Computed values

According to RPBE//rev-vdW-DF2, the reaction Ru(dmpd)2* + H* → Ru(dmpd)* + Hdmpd* on Ru(0001) precovered with 5.0 H per nm² (1.59 nm² cell, Hdmpd: 2,4-dimethyl-1,3-pentadiene, dmpd: 2,4-dimethylpentadienyl) (remark: the search may have missed a lower arrangement of the layer; only an estimate, as no saddle converged) has a transition-state energy relative to the separately adsorbed reactants of 0.87 eV.
At the TASK on r2SCAN geometries level, P63mc AlN containing 1.3×10²¹ cm⁻³ of Ge_Al substitutional defects (2.78% of Al sites) (periodic neutral impurities, r2SCAN lattice of the undoped host, spin-orbit coupling neglected) (remark: not checked against measurements) shows a net magnetisation per impurity atom of 1 μB, a local magnetic moment of Ge of 0.32 μB and a moment carried by the atoms neighbouring germanium of 0.44 μB.
According to DFT-r2SCAN, the (H(i) + F(O)) complex in bixbyite Y2O3 (charge 0, C1 symmetry, local vibrational mode: the 2nd highest of 3) has a Δω_harm (H→D at the defect) of -314.3 1/cm and a ν(H)/ν(D) (harmonic, H → D at the defect) of 1.392.
According to PBE0-D3(BJ), the gas-phase reaction In(NMe2)3 → InH(NMe2)2 + MeN=CH2 (remark: not checked against measurements) has an entropy change from reactants to transition state at 298 K and 1 bar, one step of -1 J/(mol K).
At the PBEsol ΔSCF on r2SCAN+rVV10 geometries level, a surface Al atom (bonded to 3 O, and to S of the adsorbate; level with the adsorbate-free surface's top heavy atom) beside reacted EtSH (split into C2H5S (on Al) and H (on O)) on bare amorphous Al2O3 (coverage 0.90 per nm²) (remark: its lab check passed, but had no case like this; one small patch, and a learned potential made the glass; its calibration, in a metal, may not carry over; other products may be lower) shows an E_B(Al 2p3/2) (adsorbate-free surface E_vac = 0, calibrated to one experimental line) of 79.17 eV.
At the dielectric-dependent r2SCAN hybrid on r2SCAN geometries level, undissociated screw dislocation with interstitial Li at its core, in cubic GaAs (F-43m, no. 216) (Burgers vector 1/2⟨110⟩, line along ⟨110⟩, core structure: glide set, reconstructed with a double period, one defect per 16.0 Å of line) (remark: the same calculation in r2SCAN missed its lab check in Si) shows a defect–dislocation interaction energy at E_F = E_g/2 above the VBM, attraction counted as positive, charge 0 at the core and +1 in bulk of 0.69 eV.
At the transition-state theory with Eckart tunneling on PBE0-D3(BJ)//ωB97X-D3(BJ) level, the oxidative addition reaction [Ir(acac)] + CH4 → [IrH(acac)(CH3)] in the gas phase (acac: acetylacetonate) (remark: the same calculation in ωB97M-V missed its lab check on rates; in ωB97M-V at 300 °C it's limited by collisions, so only an upper bound; overstated, as the saddle lies below the reactants; may be far slower at low pressure) shows a log10 k_HPL at 100 °C (k in cm³/molecule/s) of -9.2, a log10 k_HPL at 200 °C (k in cm³/molecule/s) of -9.2, a log10 k_HPL at 300 °C (k in cm³/molecule/s) of -9.2 and a log10 k_HPL at 400 °C (k in cm³/molecule/s) of -9.1.
According to r2SCAN + one-dimensional multiphonon theory with HSE06 coupling, Si on Hf's site next to a vacancy of O in monoclinic HfO2 (P21/c) (on the O site with 3 Hf neighbours at a mean 2.08 Å, net spin 1 μB at charge +1 and 0 μB at charge 0, in a metastable form at charge 0) (remark: one charge is never the lowest (negative U); the host also self-traps holes; other routes probably dominate; such values missed their lab check badly, and real capture can be far faster) has a hole trapping cross-section at 300 K, direct multiphonon mechanism, trap charge 0 before capture of 2.3e-23 cm².